DFT (r2SCAN) run on orthorhombic SrRuO3(001) slab finished: work function = 4.33 eV; vs experiment: SrRuO3 (Pnma): work function 4.95 eV
DFT (r2SCAN) run on YCo3 [R-3m], (0001) surface finished: surface formation energy = 1.55 J/m2
DD-r²SCANH with spin-orbit coupling run on AgScSeS [R3m] finished: minimum direct energy gap less the fundamental gap with the dielectric-dependent hybrid DD-r²SCANH = 0.79 eV
DFT (r2SCAN) run on ThTi2O6 [C2/c] finished: formation energy from the elements = -3.61 eV atom⁻¹; vs experiment: ThTi2O6 (monoclinic (thorutite), C2/m): formation enthalpy -3095 kJ/mol (298 K)
r²SCAN+rVV10 run on MgB4 [Pnma] finished: ω_max(Γ) without LO-TO splitting = 1137 cm-1, scattering efficiency S of the strongest band at Raman shifts from 700 to 1400 cm⁻¹ = 5815.1 10⁻⁹ per cm and steradian, Raman area ratio A_peak/A_total (strongest peak within 700–1400 cm⁻¹ over full spectrum) = 20 %, total Raman dS/dΩ (non-LO modes, 700–1400 cm⁻¹) = 16420.2 10⁻⁹ per cm and steradian
hybrid DFT (HSE06) run on MgAlCrO4 [Imma] finished: calculated bandgap energy = 5.20 eV
DD-RSH-CAM with spin-orbit coupling run on MgGeAs2 [I-42d] finished: calculated bandgap energy = 1.64 eV
DFT (r2SCAN) run on ZrCu4Si2 [P42/mnm] finished: mean atomic volume = 13.4 Å³ per atom
Boltzmann transport at a constant relaxation time (r²SCAN's bands fitted to HSE06's, with spin-orbit coupling) run on Bi2Sb2Te3Se3 [R3m], temperature: 600, bands: hse06, doping: 19 finished: thermoelectric power from the band structure alone for 10¹⁹ electrons/cm³ at 600 K = -64 μV/K, transport effective mass at an electron density of 10¹⁹ cm⁻³ and 600 K = 0.34 m₀, Nv*K* (n-type, 10¹⁹ cm⁻³, 600 K) = 1.0, power factor S²σ at optimal electron doping at 600 K for a relaxation time of 10 fs = 4.4 μW/(cm K²), best-axis power factor S²σ at optimal electron doping at 600 K for a relaxation time of 10 fs = 19.1 μW/(cm K²), n-type PF_best/PF_worst at 600 K and the optimal doping for the best axis = 1.0
DFT (r2SCAN) run on Ti5Te4 [I4/m] finished: K0 = 41 GPa
r²SCAN, from the Fermi surface run on Hf3NbC4 [Pm-3m] finished: average plasma frequency ωp = 5.14 eV
Boltzmann equation in the hybrid HSE06, with O's mass set to 64 run on AuAsO4 [C2/c], temperature: 300, mass of: O, mass: 64.0 finished: relative coherence contribution to the lattice thermal conductivity at 300 K (BTE, HSE06, mass of one element modified) = 3.83 %, HSE06-BTE ratio of four-phonon to total scattering for heat-conducting modes at T = 300 K, with the mass of one atomic species altered = 28.3 %, median mean free path for heat conduction at 300 K from the phonon Boltzmann equation with HSE06 and a modified mass for one element = 38.3 nm, κL along a at 300 K (HSE06 BTE, one element's mass changed) = 6.89 W/(m·K), b-axis lattice thermal conductivity κ_lat at 300 K with mass substitution on one element (HSE06, phonon BTE) = 3.00 W/(m·K), c-axis lattice thermal conductivity κl at T = 300 K from Boltzmann transport with the HSE06 hybrid functional and a modified mass for one element = 6.02 W/(m·K)